Calculated properties

When a 2D sheet of rhombohedral boron monoselenide (R3m) (4L) is calculated with HISS, the CBM effective mass is 0.29 m_0. We ran DFT-LDA on a sheet of ScOCl (Pmmn) (1 layer) and found that its CBM effective mass is 1.16 m_0.